Computed values

Within RPBE on r²SCAN+rVV10 geometries, ferroelectric orthorhombic (Pca2_1) Hf0.5Zr0.5O2(111) sandwiched between short-circuited Ir(111) electrodes (6 cation planes thick, ordered alloy, fcc Ir strained to fit the film, abrupt single-domain model, polarization counted from cubic fluorite, with 1/2 O added for each outermost cation at its top interface, polarized toward the top interface) (remark: not checked against measurements; includes any change in the interface's reconstruction) is found to have an energy relative to the stoichiometric interface (O2 reference at 0 K, uncorrected) of -1.66 eV per O added. Within r²SCAN+rVV10, a parallel-plate capacitor of wurtzite-type Al0.67Sc0.33N(0001) with both Pt(111) plates grounded (8 cation planes thick, ordered alloy with zigzag chains of the rarer cation, fcc Pt strained to fit the film, single domain, with 1/3 O added for each outermost cation at its top interface, polarized toward the top interface) (remark: not checked against measurements; an interface reacted; includes any change in the interface's reconstruction) is found to have an energy relative to the stoichiometric interface (O2 reference at 0 K, uncorrected) of -3.11 eV per O added. a short-circuited Mo(110)/HfO2(001)/Mo(110) capacitor with a polar Pca2_1 film (8 cation planes thick, bcc Mo strained to fit the film, abrupt single-domain model, polarization counted from cubic fluorite, with 1/2 O added for each outermost cation at its top interface, polarized away from the top interface) was studied in PBEsol on r²SCAN+rVV10 geometries (remark: not checked against measurements; includes any change in the interface's reconstruction), where its energy relative to the stoichiometric interface (O2 reference at 0 K, uncorrected) equals -4.03 eV per O added. Within PBEsol on r²SCAN+rVV10 geometries, ferroelectric orthorhombic (Pca2_1) Hf0.5Zr0.5O2(111) sandwiched between short-circuited Pt(111) electrodes (6 cation planes thick, ordered alloy, fcc Pt strained to fit the film, abrupt single-domain model, polarization counted from cubic fluorite, with 1 O added for each outermost cation at its top interface, polarized away from the top interface) (remark: not checked against measurements; an electrode reconstructed; an energy is sensitive to the k-mesh; an electrode reconstructed in the reference capacitor; includes any change in the interface's reconstruction) is found to have an energy relative to the stoichiometric interface (O2 reference at 0 K, uncorrected) of -0.60 eV per O added.